First-principles data

crystal & space group & system & functional & result \\
\hline
HfTaGaC & P-3m1 & +1% biaxial strain in the (11-20) plane & HSE06 & mean density of states in a window of roughly ±0.2 eV centred on EF 0.235 states/eV per atom; total energy per atom referenced to zero strain 3.549 meV atom⁻¹; direction-averaged in-plane stress σip (positive for tension) 3.669 GPa \\
MgTiCu4 & F-43m & on the lattice of MgHfCu4 & HSE06 & mean density of states in a window of roughly ±0.2 eV centred on EF 0.421 states/eV per atom \\
CoB & Cmcm, #63 & - & r²SCAN & mean density of states in a window of roughly ±0.2 eV centred on EF 0.325 states/eV per atom; ⟨vF⟩ 3.296 10⁵ m/s; ħω_p (directional average) 3.662 eV; direction-averaged ρλ 13.38 10⁻¹⁶ Ω m² \\
NiAu2CuSn2 & Immm, #71 & +1.5% uniaxial strain along [001] & r²SCAN & mean density of states in a window of roughly ±0.2 eV centred on EF 0.404 states/eV per atom; total energy per atom referenced to zero strain 1.435 meV atom⁻¹; uniaxial tensile stress (negative in compression) 1.792 GPa \\
Ti3IrGa5 & P-62m, #189 & - & HSE06 & mean density of states in a window of roughly ±0.2 eV centred on EF 0.441 states/eV per atom \\
Zr2AuGa & P4/mmm, #123 & - & vdW-DF3-opt2 & mean density of states in a window of roughly ±0.2 eV centred on EF 0.790 states/eV per atom; ⟨vF⟩ 4.082 10⁵ m/s \\
B19 TiNi & Pmma & - & HSE06 & mean density of states in a window of roughly ±0.2 eV centred on EF 0.403 states/eV per atom; ⟨vF⟩ 4.490 10⁵ m/s \\
TiZrCN & R3m, #160 & on the lattice of HfZrCN & r²SCAN & mean density of states in a window of roughly ±0.2 eV centred on EF 0.341 states/eV per atom; ⟨vF⟩ 6.032 10⁵ m/s; ħω_p (directional average) 5.626 eV; ab-plane unscreened plasma frequency 5.710 eV; c-axis unscreened plasma energy 5.455 eV; direction-averaged ρλ 10.37 10⁻¹⁶ Ω m² \\
fluorite-type PtGa2 & - & +2% uniaxial strain along [001], other dimensions held & rVV10 & mean density of states in a window of roughly ±0.2 eV centred on EF 0.466 states/eV per atom; ⟨vF⟩ 8.602 10⁵ m/s; total energy per atom referenced to zero strain 2.070 meV atom⁻¹; uniaxial tensile stress (negative in compression) 1.865 GPa \\
Hf4AlPC2 & P-6m2 & on the lattice of Hf4InPC2 & TM & mean density of states in a window of roughly ±0.2 eV centred on EF 0.407 states/eV per atom \\
Sc2O & P63mc, #186 & - & r2SCAN+rVV10 & mean density of states in a window of roughly ±0.2 eV centred on EF 0.873 states/eV per atom \\
Ca4AgAs & P2/m, #10 & - & rVV10 & mean density of states in a window of roughly ±0.2 eV centred on EF 0.592 states/eV per atom; Voigt–Reuss–Hill shear modulus 8.56 GPa; Hill-averaged Young's modulus 22.81 GPa; polycrystalline Poisson's ratio ν (Hill average) 0.332 \\